Simulation summary

Within r2SCAN-D4//ωB97X-D3(BJ), electron-impact cracking of Nb(NH₂)₄ gas to Nb(NH₂)₃⁺ + NH₂ + 2e⁻ (remark: not checked against measurements) is found to have a 0 K thermochemical threshold energy of 9.44 eV.

Within CCSD(T)//ωB97X-D3(BJ), the gas-phase electron-impact dissociative ionization e + AlCl(OH₂) → Al(OH₂)⁺ + Cl + 2e (remark: not checked against measurements) is found to have a 0 K thermochemical threshold energy of 10.22 eV.

the gas-phase dissociative electron attachment e⁻ + Ga(OEt) → Ga + OEt⁻ was studied in r2SCAN-D4//ωB97X-D3(BJ) (remark: not checked against measurements), where its 0 K thermochemical threshold energy equals 2.42 eV.

the gas-phase dissociative ionization e⁻ + Fe(dmbd) → Fe + dmbd⁺ + 2 e⁻ (dmbd: 2,3-dimethylbutadiene) was studied in r2SCAN-D4//ωB97X-D3(BJ) (remark: not checked against measurements), where its 0 K thermochemical threshold energy equals 9.71 eV.

the gas-phase dissociative ionization e⁻ + mmp → CH3OCH2C(CH3)2⁺ + O + 2 e⁻ (parent molecule: 1-methoxy-2-methyl-2-propoxyl radical) was studied in r2SCAN-D4//ωB97X-D3(BJ) (remark: not checked against measurements), where its 0 K thermochemical threshold energy equals 10.66 eV.

Within r2SCAN-D4//ωB97X-D3(BJ), the gas-phase dissociative ionization e⁻ + HMe-amd → CH3NHC(CH3)NCH2⁺ + H + 2 e⁻ (parent molecule: N,N'-dimethylacetamidine) is found to have a 0 K thermochemical threshold energy of 9.24 eV.

the gas-phase dissociative ionization e⁻ + BMeF → BF⁺ + CH3 + 2 e⁻ was studied in r2SCAN-D4//ωB97X-D3(BJ) (remark: not checked against measurements), where its 0 K thermochemical threshold energy equals 13.05 eV.

dissociative electron ionisation of an isolated SiCl₃I molecule giving neutral SiCl₃, I⁺ and 2 outgoing electrons was studied in B2GP-PLYP-D3(BJ)//ωB97X-D3(BJ) (remark: not checked against measurements), where its 0 K thermochemical threshold energy equals 13.34 eV.